formula  space group  method  heat of formation [eV atom⁻¹]  experiment
ordered HgTe0.75S0.25  #121  r2SCAN  -0.19  -
RuSi2  #64  r2SCANh  -0.65  RuSi2 (phase not stated): formation enthalpy -16 kcal/mol (298 K)
CaMn(CO3)2  #148  r2SCAN  -2.09  -
Fe17Ti11O42  P1  r2SCAN+U  -2.39  -
Ga2Se3  #11  r2SCAN+D4  -0.66  Ga2Se3 (phase not stated): formation enthalpy -406 kJ/mol
Ag2BeSnTe4  #121  r2SCANh  -0.24  -
AlSiTe  #166  r2SCAN+rVV10  -0.29  -
monoclinic LiVO3  #15  r2SCAN+rVV10  -2.56  -
Ag4GaIr3(SO4)8  #12  HSE06  -1.14  -
CdNi2TeO6  #146  r2SCAN  -1.21  -
NbMoN  #129  r2SCAN  -0.90  -
monoclinic Cu2SiS3  -  r2SCAN  -0.55  -
KHoTe2  R-3m  r2SCAN+rVV10  -1.65  -
HfTiC2  R-3m  r2SCAN  -0.99  -
GdAg3Te3  #148  r2SCAN+rVV10  -0.64  -
GaVMoO7  #2  r2SCAN+U  -2.11  -